chalcopyrite silver indium telluride, (110)-oriented surface, 6.8 Å thick film; DFT-PBEsol; ionization potential: 5.22 eV
wurtzite aluminum phosphide, (10-10)-oriented surface, 6.7 Å thick film; DFT-PBE; ionization potential: 5.76 eV
SnGeSeTe (R3m), (11-20) surface, 4.2 Å film; HSE06@PBE; ionization potential: 5.18 eV
In5GaTe2Se4 (Cm), sheet, 2 layers; DFT (LDA) (remark: doubtful); ionization potential: 5.53 eV